r2SCAN+rVV10 shifted to the HSE06 gap predicts that monoclinic HoLa2S6Tl3 (space group C2/m, monoclinic) has a long-wavelength index of refraction of 2.55, an ion-clamped dielectric constant of 6.48, a n(589 nm) of 2.72, a long-wavelength refractive-index anisotropy of 0.030, a double refraction for 589 nm light of 0.039 and a threshold energy for direct absorption of 1 per micrometer of 3.24 eV.